Simulation summary

[PBEsol + Boltzmann transport with a constant mean free path] La1 Mg1 Rh1 (Pnma), r2SCAN cell and atomic positions, with c > a > b (remark: not checked against measurements): transverse orbital magnetoresistance Δρ/ρ at Bλ = 100 T nm (averaged over three axes) = 3.9 %, transverse orbital magnetoresistance Δρ/ρ at Bλ = 1000 T nm (averaged over three axes) = 63 %, orbital Δρ/ρ (B ∥ I, three-axis average, Bℓ = 100 T nm) = 1.7 %, orbital Δρ/ρ (B ∥ I, three-axis average, Bℓ = 1000 T nm) = 28 %
[scalar-relativistic r2SCAN] an isolated pair of neutral Be and As atoms, lowest electronic state found, spin-unrestricted: expectation value of the total spin-squared operator S² at r = 0.35 Å = 0.75, expectation value of the total spin-squared operator S² at r = 0.4 Å = 0.75, expectation value of the total spin-squared operator S² at r = 0.45 Å = 0.75, expectation value of the total spin-squared operator S² at r = 0.5 Å = 0.76, expectation value of the total spin-squared operator S² at r = 0.6 Å = 0.76, expectation value of the total spin-squared operator S² at r = 0.7 Å = 0.76
[r²SCAN] interstitial hydrogen in amorphous InGaZnO4, H bound to Zn/In at 1.75/2.10 Å, q = -1, no O closer to H than the one at 2.62 Å (remark: a learned potential made the glass; this method's wavenumbers just missed their lab check): wavenumber of the stiffest harmonic H mode = 1212 cm-1, H Bader charge = -0.49 e
[r2SCAN on r2SCAN+rVV10 geometries] uncovered (110) face of molybdenum, Si atom (in C4H12NSi; bonded to N and 2 C, and to 2 Mo of the surface) of reacted SiMe3(NMe2) (split into C4H12NSi (on Mo) and CH3 (on Mo)), 0.89 nm⁻² coverage (remark: other products may be lower): ground-state Bader charge of Si = 1.77 e, q_Bader(Si) with the core hole (hole charge included) = 1.09 e, number of electrons gained by the adsorbate on core-hole formation from Bader analysis, which overestimates the charge transfer = 0.93
[r2SCAN ΔSCF on HSE06 geometries] amorphous HfO2/amorphous InGaZn4O7 heterostructure, O atom (bonded to 1 Ga at 1.81 Å and 3 Zn at 2.02 to 2.07 Å; 6.9 Å into the amorphous InGaZn4O7 from the interface) in a stack (remark: atoms' shifts narrowly missed their lab check; one small model of the interface): O 1s binding energy shift relative to the average inside the amorphous InGaZn4O7 = 0.51 eV
[rev-vdW-DF2//r2SCAN+rVV10] O/Al(111) with 1.2 O atoms nm⁻² adsorbed on the originally clean surface, removal of one surface atom as Al(g), 0.83 nm^2 surface supercell (remark: not checked against measurements; an upper bound): energy of removal at the most favourable site found, using surface ligands where any are needed = 4.21 eV
[LAK] oxygen interstitial in an amorphous ZrO2 capacitor stack with TiN(001) electrodes and 5.2 additional O atoms per nm², 9.1 Å from the electrode's outer plane at interface 2, in the amorphous ZrO2, 8.6×10¹³ per cm² (remark: one site in one model; the defect moves or rebonds away from this site; includes a wider rearrangement of the stack; a lone defect's would differ; only one void was searched; not checked against measurements): formation energy with the electron reservoir at the electrode Fermi level and O2 molecules as the atomic reservoir = -2.36 eV
[r²SCAN] amorphous indium-zinc oxide (1:3 In:Zn), Zn atom (with a share of the trapped electrons; neighbours O at 1.98, 2.06 and 2.15 Å; nearest metal Zn at 2.44 Å; 1.75 Å from the defect) at an O vacancy holding one H (charge -1; as H on metal; the missing O was bonded to 4 Zn; nearest metals Zn at 1.3 Å, Zn at 1.7 Å, Zn at 1.7 Å, Zn at 2.8 Å and In at 3.3 Å) (remark: not checked against measurements; a learned potential made the glass; it may ionize in a larger cell; metals trap two of the electrons, and in HSE06 such forms are almost never as stable as charge +1; includes a lasting rearrangement of the glass; without the cell's charged background, about 0.2 eV higher per unit of positive charge; with the core hole its sign may differ): ΔEB(Zn 1s, initial state) with respect to the pristine-film Zn average = 0.51 eV, Zn 1s binding energy shift without final-state effects, relative to the same atom in the absence of the defect = 0.42 eV
[HSE06-D3(BJ)//r2SCAN+rVV10] hydroxylated monoclinic ZrO2(-111) with 4.5 bridging OH nm⁻², reaction [C2H3O2]* + Hf(NMe2)4 → NMe2* + [C2H3O2]Hf(NMe2)3* (Hf(NMe2)4 = tetrakis(dimethylamido)hafnium) at a full inhibitor layer of acetic acid (bound by AcOH + OH* → C2H3O2* + H2O; 4.5 per nm²), less one molecule per cell,, simulation cell cross-section 1.33 nm² (remark: not checked against measurements; an unconfirmed saddle): transition-state level, with the zero of energy at the separated reactants = 0.08 eV, activation barrier from the adsorbed state = 1.15 eV
[RPBE//r2SCAN+rVV10] initially bare rutile SnO2(110), after replacing 4.7 O per nm² by 2 Cl each, reaction O(surface) + Cl2(g) → 2 Cl(surface) + 1/2 O2(g), 1.29 nm² cell (remark: not checked against measurements; sensitive to the slab's thickness): mean ΔE_rxn from zero up to this coverage = -0.17 eV
[a collision-limit estimate on ωB97M-V//PBE0-D3(BJ) with Lindemann falloff] the gas-phase reaction CH3CH2C(O)CHCHCCH → CHCCHCHCO + C2H5 (remark: not checked against measurements): log k upper limit (base 10, k in s⁻¹) at 300 °C and 100 Pa N2 = -8.0
[r2SCAN+rVV10//rev-vdW-DF2] dissociation of adsorbed CHOH into adsorbed HCO and H on the Al/Ni-terminated NiAl(110) surface (remark: not checked against measurements): energy change of the surface reaction, each species adsorbed on its own = -0.65 eV
[rev-vdW-DF2] reaction AlCpCl* → AlCl* + (Cp)* on Al-terminated γ-TiAl(110) (remark: the saddle has no imaginary mode on a rigid slab): aluminum-carbon distance in the activated complex (bond being broken) = 2.60 angstrom, Q_ads^TS (Bader, net) = -0.89 e, ZPE correction to the forward barrier = -0.02 eV
[RPBE on rescaled r2SCAN geometries] scandium trialuminide (Pm-3m), freestanding 3.07-nm-thick (111)-oriented thin film, conduction along [10-1] at 300 K, 13 atomic planes thick (remark: not checked against measurements): width-normalised ballistic conductance for a chemical potential shift of -0.2 eV = 17.5 G₀/nm, width-normalised ballistic conductance for a chemical potential shift of -0.1 eV = 15.7 G₀/nm, width-normalised ballistic conductance for a chemical potential shift of +0.1 eV = 15.3 G₀/nm, width-normalised ballistic conductance for a chemical potential shift of +0.2 eV = 15.2 G₀/nm
[RPBE + harmonic transition-state theory on rescaled r2SCAN geometries and vibrations] Al3 Ni2 (P-3m1), H_i diffusion, direction of lowest diffusivity, approximately isotropic, no quantum tunneling (remark: not checked against measurements): log₁₀ D (D in m²/s) at 100 °C = -13.7, log₁₀ D (D in m²/s) at 400 °C = -10.2, log₁₀ D (D in m²/s) at 800 °C = -8.7, effective activation energy of diffusivity, −kB d(ln D)/d(1/T), at 400 °C = 0.57 eV, log10 D0 (D0 in m²/s, T = 400 °C) = -5.9
[HSE] HZO (Pc), oxygen divacancy (V_O–V_O), alloy with ordered site occupancies, energetically preferred defect structure taken separately for each charge (remark: the supercell may bias an open shell's anisotropy; its two charges lie on unlike sites or axes; not checked against measurements): ε(+1/0) − E_VBM at ΔV/V = -1.5% (hydrostatic) = 3.893 eV, ε(+1/0) − E_VBM at ΔV/V = +1.5% (hydrostatic) = 3.926 eV, ε(+1/0) − E_VBM at -2% biaxial (001) strain = 3.972 eV, (+1/0) charge transition level above the VBM at -1% strain under uniaxial stress along [100] = 3.894 eV, (+1/0) charge transition level above the VBM at +1% strain under uniaxial stress along [100] = 3.925 eV
[r2SCAN-D4/SMD//B3LYP-D4] aqueous cleavage of the Si-O bond of Si(C2H5)(OH)2-OSiH3 (a cluster model of a low-k film or a silane's monolayer) by water (helped by H3PO4), 3 additional explicit H₂O, etchant at 1 mol L⁻¹, alternative pathway (associative) rather than the lowest found (remark: this method missed its lab check): activation free energy at 25 °C (largest rise from the reactants or any earlier minimum) = 93.8 kJ/mol
[a collision-limit estimate on ωB97M(2)//PBE0-D3(BJ)] the gas-phase reaction GeCl3Br → GeCl3 + Br (remark: not checked against measurements): common logarithm of an upper bound on the high-pressure-limit rate constant in s⁻¹ at 200 °C = -17.8, common logarithm of an upper bound on the high-pressure-limit rate constant in s⁻¹ at 300 °C = -11.7, common logarithm of an upper bound on the high-pressure-limit rate constant in s⁻¹ at 400 °C = -7.5
[HSE] platinum adatom on free-standing single-layer 1T-SnS2 (remark: a hybrid suits the metal reservoir poorly; not checked against measurements): formation energy of the neutral defect relative to bulk fcc Pt = 0.68 eV
[HSE06 ΔSCF on r2SCAN+rVV10 geometries] hydroxylated α-Al2O3(0001), with 15.3 bridging OH per nm², C atom (in C2F3O2; bonded to 2 O and C) of the adsorbed product of the step OH* + CF3COOH → O2CCF3* + H2O, coverage 0.73 per nm² (remark: its lab check passed, but had no case like this; the product may have lower forms; less sure, as electrons probably drifted into a level that the hole pulls down): BE(C 1s) relative to E_vac of the surface prior to adsorption (single-line experimental calibration) = 293.68 eV
[scalar-relativistic r2SCAN] isolated neutral C–Pb diatomic system, lowest state found, E(AB) − E(A) − E(B) (remark: not checked against measurements): two-body interaction energy at 0.5 Å separation = 808.8 eV, two-body interaction energy at 0.6 Å separation = 455.9 eV, two-body interaction energy at 0.7 Å separation = 264.8 eV
[PBEsol on r2SCAN geometries] ditungsten carbide (P-31m), Ag substitutional on C (Ag_C), lowest of the nonequivalent sites, elemental-reference or zero-vacancy-energy bounds for the rich limits, equilibrium with other compounds disregarded (remark: not checked against measurements): E_sol(Ag), W-rich, μ_Ag = E_bulk(Ag) = 6.09 eV, E_sol(Ag), C-rich, μ_Ag = E_bulk(Ag) = 6.29 eV
[HSE06 on r2SCAN geometries] amorphous indium-zinc oxide (5:1 In:Zn), In atom (bonded to 6 O; 3.25 Å from the defect) at an O vacancy (charge 0; the missing O was bonded to 3 In; nearest metals In at 1.9 Å, In at 2.5 Å, In at 2.5 Å, In at 3.1 Å and In at 3.3 Å) (remark: such values missed their lab check, which had only other elements; a learned potential made the glass; it may ionize in a larger cell): ¹¹⁵In quadrupolar coupling constant C_Q = 194 MHz
[LAK on r2SCAN geometries] amorphous oxide with a metal composition of In:Ga:Zn = 1:3:2, O atom (bonded to 1 In and 2 Ga; 3.11 Å from the defect) at an O vacancy (charge 0; the missing O was bonded to 2 In and 1 Ga; nearest metals Ga at 1.6 Å, In at 1.7 Å, In at 2.2 Å, Zn at 2.7 Å and Ga at 2.7 Å) (remark: such values missed their lab check; a learned potential made the glass): ¹⁷O QCC (C_Q) = 5.69 MHz